Computed values

| crystal | system | theory | remark | result |
|---|---|---|---|---|
| H-covered Si(111) | reaction PH3(g) + H* → PH2* + H2(g) (exchange with a surface group; the two bonds swap partners) at a surface Si atom, 1.15 nm² cell | ωB97M-V//r²SCAN+rVV10 with a CCSD(T) cluster correction | not checked against measurements | activation energy from the adsorbed state 2.46 eV; ΔE_TS with reactants at infinite separation as reference 2.30 eV; barrier for the back reaction of the adsorbed products 2.63 eV; overall energy barrier including desorption (largest rise from any state to a later one) 2.46 eV |
| Si(001) 2×1 surface, H-terminated away from the reaction site, with one Sb atom immediately beneath the site | reaction SiHCl3(g) → SiHCl2* + Cl* (dissociative adsorption) at the two atoms of one dimer (bare Si and bare Si), 2.36 nm² surface cell | HSE06-D3(BJ)//r²SCAN+rVV10 | r2SCAN+rVV10 missed its lab check on barriers; a lower path may exist | activation energy from the adsorbed state 0.29 eV; ΔE_TS with reactants at infinite separation as reference -0.28 eV; reverse activation energy 1.34 eV; energetic span of the reaction path (largest rise from any state to a later one) 0.29 eV |